When LiHgMoO4 (P-1) is calculated with r2SCAN, the calculated band gap is 3.00 eV.
We ran PBE on Mn3RhC (P-4m2) and found that its formation energy is -0.04 eV/atom.